Tl2W2O7 (Amm2) was studied in r2SCAN+rVV10 (remark: without LO-TO splitting), where its top zone-centre optical mode equals 924 cm-1.
Within r2SCAN, AlNaSiS4 (I-4, No. 82) (remark: without LO-TO splitting) is found to have a top zone-centre optical mode of 520 cm-1.